DFT results

r2SCAN+D3(BJ)-ATM gives YNbO4 [P2/c] a hole effective mass (harmonic mean over directions) of 1.778 m_e. WC gives NbVF6 [I4/mmm] (+4.5% biaxial strain in the (001) plane, other dimensions held) an average DOS within approximately ±0.4 eV of the Fermi level of 0.495 states/eV per atom and a largest single-site spin moment (m_max) of 2.448 μB. HSE06 gives HfAgCu4 [F-43m] a νH of 0.297, a longitudinal sound velocity vl (polycrystalline) of 4.584 km/s, a S-wave velocity of the polycrystalline material of 2.465 km/s and a θD from the mean sound velocity of 339.2 K. HSE06 predicts that Ca3Zn5S7Se [P3m1] has a calculated Eg (direct) of 2.453 eV. HSE06 predicts that Sr2Fe2OS2H2 [I4/mmm] (on the lattice of Sr2Fe2OS2F2) has a largest single-site spin moment (m_max) of 3.498 μB. r2SCAN+SOC gives YGe2 [P21/m] (remark: doubtful) an average DOS within approximately ±0.4 eV of the Fermi level of 0.363 states/eV per atom. rVV10 gives ZrSn2Se4Te2 [P3m1] a stiffness matrix element C33 of 34.99 GPa, a stiffness matrix element C44 of 6.44 GPa and a νH of 0.320. MACE-MPA-0 (machine-learned potential) gives Sr2ScBiO6 [I4/m] an E_form of -2.58 eV atom⁻¹. PBEsol gives Zn2SSe [I-42d] (remark: without LO-TO splitting) a highest phonon wavenumber at q = 0 (without LO–TO splitting) of 314 cm^-1. r2SCAN+rVV10+SOC predicts that Ag2SnGeCl6 [R3] (remark: doubtful) has a hole effective mass (harmonic mean over directions) of 2.380 m_e. HISS predicts that SrRhNi [Imma] (on the lattice of CaRhNi) has an average DOS within approximately ±0.2 eV of the Fermi level of 0.416 states/eV per atom. HSE06 predicts that TaTiN [P31m] has an average DOS within approximately ±0.2 eV of the Fermi level of 0.241 states/eV per atom. PBEsol gives Li5Cl4F [R-3m] (remark: doubtful: the cell is unstable against strain in DFT) a stiffness matrix element C11 of 50.95 GPa, a stiffness matrix element C12 of 47.37 GPa, a stiffness matrix element C13 of 19.91 GPa, a stiffness matrix element C33 of 71.71 GPa and a stiffness matrix element C44 of 21.11 GPa. TM predicts that ZrV3B8 [P6/mmm] has an E_form of -0.86 eV atom⁻¹. PBEsol predicts that LiZnGe [F-43m] has a stiffness matrix element C44 of 5.99 GPa, a ħω_p (directional average) of 8.430 eV, a direction-averaged ρλ of 7.670 10⁻¹⁶ Ω m², a νH of 0.451, a longitudinal sound velocity vl (polycrystalline) of 3.348 km/s and a S-wave velocity of the polycrystalline material of 0.999 km/s. PBEsol predicts that Hf2CrMn3 [R-3m] (+1.5% uniaxial strain along [1-100], other dimensions held) has a net magnetization of 0.34 Bohr magnetons per atom.